Calculated properties

CuF<sub>3</sub> [C2/m] | DFT (LDA) (remark: doubtful: a missing or small moment may come from starting with too little spin, or none) | net magnetization: 0.00 μB per atom
FrAg3S2 [P-3m1] | DFT-HSE06 | calculated E<sub>g</sub>: 3.13 eV
MnNi<sub>2</sub>In<sub>3</sub> [P4/mmm], at 4.5 GPa | DFT-PBEsol | ΔV/V<sub>0</sub>: -3.438 %
C<sub>2</sub>H<sub>8</sub>N<sub>6</sub>NiS<sub>2</sub> [P2<sub>1</sub>/c] | optB88-vdW | average electron effective mass: 2.58 m_0
In<sub>5</sub>BAs<sub>6</sub> [Pm] | PET-OMAD-S (machine-learned potential) | Debye temperature Θ<sub>D</sub> from the average sound velocity: 240.7 K
double perovskite barium manganese tungstate | DFT-HSE06 (remark: not the ground state; doubtful: the step to a band edge, which was taken from another method's bands, may not hold here) | calculated E<sub>g</sub>: 1.87 eV
Pd<sub>3</sub>Co<sub>5</sub> [Pmm2] | MACE-MPA-0 (machine-learned potential) | lowest optical phonon frequency at Γ (imaginary shown as negative): 74.38 cm^-1
Hf4SnSe6Te4 [P3m1] | DFT (LDA) (remark: doubtful: it includes the strain energy of another functional's geometry) | formation energy: -0.92 eV per atom
Sc2AsSb [R-3m] | DFT-PBEsol | density of states within about 0.4 eV of the Fermi energy: 0.226 states/eV per atom
C2N4O4S3 [C2/c], -3% biaxial strain in the (001) plane | HSE06+D3 | distance from nitrogen to the furthest atom in its first coordination sphere: 1.562 Å | ε<sub>zz</sub> (z normal to the (001) plane): 1.854 %
B3 BeS, -1.5% biaxial strain in the (111) plane | DFT-r2SCAN | average electron effective mass: 0.36 m_0
IrCu<sub>5</sub>Al [R3m] | PET-OMAD-S (machine-learned potential) (remark: without LO-TO splitting) | top zone-centre optical mode: 319 cm^-1
SrVSb<sub>2</sub> [R-3m] | DFT-PBEsol | formation energy: -0.36 eV per atom
Mg<sub>5</sub>ZrTa<sub>3</sub> [C2/c] | DFT-HSE06 | calculated E<sub>g</sub>: 0.00 eV
ordered In<sub>0.75</sub>Ga<sub>0.25</sub>Te<sub>0.5</sub>S<sub>0.5</sub> [F222], at 6 GPa | MACE-MPA-0 (machine-learned potential) | average volume per atom: 24.2 Å^3/atom
MoP<sub>2</sub> [Cmc2<sub>1</sub>], +0.8% biaxial strain in the (001) plane | SG4 | average volume per atom: 14.4 Å^3/atom
Cs2UO2Cl4 [C2/m], +1.5% biaxial strain in the (010) plane | DFT-PBEsol | static dielectric constant ε<sub>0</sub>: 7.4
ScBiO<sub>4</sub> [Cmmm], +1% biaxial strain in the (010) plane, other dimensions held | DFT-PBEsol (remark: doubtful: the gap is so narrow that the bands may be crossed or inverted) | calculated direct gap E<sub>g</sub>,dir: 0.111 eV
Co<sub>3</sub>Ni<sub>2</sub> [P4/mmm], +2.25% biaxial strain in the (110) plane, other dimensions held | DFT-r2SCAN | net magnetization: 1.40 μB per atom; vs experimental value: unstrained Co0.6Ni0.4 (alloy, Fm-3m): saturation moment per atom = 1.33 μB
FeNb<sub>2</sub>S<sub>6</sub> [Cm], +1.6% uniaxial strain along [010] | HSE06+D3 | calculated direct gap E<sub>g</sub>,dir: 1.896 eV | energy relative to the unstrained structure: 1.919 meV atom⁻¹ | uniaxial stress (tension positive): 2.235 GPa
CdMnSe<sub>2</sub> [Cm] | DFT-PBEsol | largest atomic spin magnetic moment: 4.141 Bohr magnetons
Ge3SbO4F3 [P1] | DFT-PBEsol | formation energy: -1.56 eV per atom
Ti<sub>4</sub>GaSn [P-6m2] | DFT-PBEsol | density of states within about 0.2 eV of the Fermi energy: 1.018 states/eV per atom
NaLi2AcSb2 [P-3m1] | DFT-r2SCAN | calculated E<sub>g</sub>: 0.72 eV